| compound | symmetry | functional | result |
|---|---|---|---|
| orthorhombic ZrPd₅Au₆ | Immm | DFT-r2SCAN | optical reflectivity R at 450 nm 57 %; optical reflectivity R at 550 nm 56 %; optical reflectivity R at 633 nm 61 %; optical reflectivity R at 650 nm 61 % |
| BaAuZnGe2 | I-4m2 | DFT-r2SCAN | bulk modulus B0 67 GPa |
| orthorhombic HfOsSi | Ima2 | DFT-r2SCAN | average Bader volume of Hf 12.4 Å³; average Bader volume of Os 20.0 Å³; average Bader volume of Si 14.2 Å³ |
| hexagonal HfPdAl | P6̄2m | DFT-r2SCAN | interband part of Im ε(ω) at a photon energy of 3 eV 13; interband part of Im ε(ω) at a photon energy of 5 eV 11 |
| triclinic Ag₅Au₄Zn | P1̄ | DFT-r2SCAN | mean atoms-in-molecules (AIM) charge on Ag 0.14 e; mean atoms-in-molecules (AIM) charge on Au -0.31 e; mean atoms-in-molecules (AIM) charge on Zn 0.55 e |
| monoclinic La₄BiAs₂P | P2/m | r²SCAN+rVV10 | optical reflectivity R at 450 nm 37 %; optical reflectivity R at 550 nm 30 %; optical reflectivity R at 633 nm 33 %; optical reflectivity R at 650 nm 34 % |
| trigonal YFeTeO₆ | P3̄1c | r²SCAN+U shifted to the HSE06 gap | refractive index perpendicular to the c axis at 589 nm 2.02; refractive index along the c axis at 589 nm 1.93 |
| orthorhombic MnPt₈ | Immm | DFT-r2SCAN | electron occupation of the 3d subshell per manganese atom 5.5; occupied Mn 3d band center relative to the Fermi level -2.99 eV; electron occupation of the 5d subshell per platinum atom 9.0; occupied Pt 5d band center relative to the Fermi level -3.41 eV |